r²SCAN+rVV10 predicts that the band of the umbrella of CH3 bonded to C (one mode per cell) at the reacting site after the step O-H* + O-Si(nPr)Cl2* → (O)2Si(nPr)Cl* + HCl (earlier: Si(nPr)Cl3 binds at O-H and loses Cl as HCl) on amorphous SiO$_2$ with 4.1 OH/nm² (1.5 nm² supercell) (remark: not checked against measurements; one small patch, and a learned potential made the glass; the product may have lower forms) has an infrared intensity (per cell, field normal to the surface) of 1.4 km/mol.